Calculated properties

Task: estimate the r²SCAN with HSE06 band edges result for the Mn(In) defect in ordered In0.5Al0.5N (space group #33) (in equilibrium with the phases into which the crystal would decompose).
Answer: formation energy at the VBM for charge state +4 -0.20 eV, formation energy at the VBM for charge state +3 -0.88 eV, formation energy at the VBM for charge state +2 -1.15 eV, formation energy at the VBM for charge state +1 -0.08 eV and formation energy at the VBM for charge state 0 1.38 eV

Q: What does r²SCAN shifted to the HSE06 gap + spin-orbit coupling give for AtBr5K2 (space group #2)?
A: The direct contribution to the absorption coefficient at 589 nm is 22 per μm.

Task: estimate the r²SCAN+rVV10 with HSE06 band edges result for I4/mmm Bi2O2Te(101) on R3m InSe(0001).
Answer: ΔEc (Bi2O2Te relative to InSe) 0.07 eV

Task: estimate the r²SCAN + spin-orbit coupling result for AsNNi2Sr (space group #63).
Answer: MAE density 0.58 MJ/m³ and E_MAE 0.13 meV per magnetic atom

Task: estimate the r²SCAN with HSE06 band edges result for the V(O) defect in pseudowollastonite (calcium metasilicate) (space group #15) (site 8f at 0.15 0.15 0.19) (remark: further charges may be stable).
Answer: ε(2+/+) − Ev 2.12 eV and Ec − ε(2+/+) 4.42 eV

Task: estimate the r2SCAN meta-GGA result for Au2BaLa (space group #123).
Answer: principal component of the electric field gradient at the gold site -9.16 ×10²¹ V/m², quadrupole asymmetry parameter for gold 0.00, magnitude of CQ(Au) 121 MHz and highest zero-field quadrupole resonance frequency of the Au nuclei 60.6 MHz

Q: What does r2SCAN meta-GGA give for AuHfZn3 (space group #62)?
A: The principal component of the electric field gradient at the gold site is 22.1 ×10²¹ V/m² and the quadrupole asymmetry parameter for gold is 0.68.

Task: estimate the r²SCAN with HSE06 band edges result for the W(i) defect in scheelite calcium tungsten oxide (in the growth that favours it most) (remark: further charges may be stable).
Answer: formation energy at the VBM for charge state +1 0.65 eV

Task: estimate the r²SCAN+rVV10 result for a film of TaN(10-10) (P-62m) on TlBiS2(01-12) (remark: this method failed a lab check: work of separation).
Answer: separation work 2.03 J/m²

Task: estimate the r2SCAN meta-GGA result for Cr2(CN2)3 (chromium carbodiimide) (space group #167) (at 600 K).
Answer: frequency at 90% cumulative lattice thermal conductivity 214 1/cm

Measurements on Cu2Mg (Fd-3m) find a Debye temperature of 336 K (C15, from elastic constants).
Task: estimate the AM05 result for Cu2Mg Laves phase.
Answer: longitudinal sound velocity 5.14 km/s, transverse elastic wave velocity 2.67 km/s and Debye temperature θD 369 K

Task: estimate the r²SCAN + spin-orbit coupling result for Co3NiSc4 (space group #123).
Answer: orbital moment of Sc for c-axis magnetisation -0.008 μ_B and orbital magnetic moment of scandium with spins along the a axis -0.008 μ_B